Simulation summary

Formula	Symmetry	Case	Method	Result	lab value
WMoGe2Si2	#38	-	PBE	a-axis length 4.642 Å; cell length b 4.647 Å; unit cell dimension c 8.075 Å; crystal density 9.177 g/cm³; mean nearest-neighbor separation 2.648 Å; shortest interatomic distance d_min 2.642 Å	-
NbSe2 (niobium diselenide)	#194	-	PBE+D3(BJ)	a-axis length 3.420 Å; unit cell dimension c 12.13 Å	a = 3.45 Å (hexagonal)
TiMoS4	#187	-	PBE+D3(BJ)	a-axis length 3.219 Å; unit cell dimension c 11.85 Å	-
β-HGaO2	Pmn21	Ge substituting for Ga, 1 in 8	r²SCAN	a-axis length 2.992 Å; cell length b 4.384 Å; unit cell dimension c 4.938 Å; mean dopant-site bond length (CN = 6) 2.081 Å; volume change per atom 2.575 %	-
C16 Al2Cu	-	-	PBE	a-axis length 6.064 Å; unit cell dimension c 4.890 Å	a = 6.063, c = 4.872 Å (CuAl2 type (tI12))
Ta2Nb2AsP3	Cm	-	r²SCAN	a-axis length 11.99 Å; cell length b 3.369 Å; unit cell dimension c 6.700 Å	-
Ti6C5N	P-3m1	Hf substituting for Ti (site 3 of 3), 4.17% Hf	r²SCAN	a-axis length 3.065 Å; unit cell dimension c 15.00 Å; mean dopant-site bond length (CN = 6) 2.220 Å; volume change per atom 1.032 %	-
hcp lithium	#194	-	PBEsol	a-axis length 3.053 Å; unit cell dimension c 4.976 Å; crystal density 0.574 g/cm³; mean nearest-neighbor separation 3.049 Å; shortest interatomic distance d_min 3.049 Å	a = 3.111 Å (alpha, hcp (Mg type), below 72 K), density = 0.544 g/cm³ (hcp, 78 K, X-ray diffraction)